Simulation summary

Mn₄CoPtNi₄ (P4/m, No. 83) ((001) in-plane biaxial strain of +3%) was studied in optB86b-vdW (remark: not the ground state), where its net magnetization equals 1.68 μB per atom.

VCo₇ (P6̄m2, No. 187) was studied in optB86b-vdW (remark: doubtful), where its net magnetization equals 0.94 μB per atom.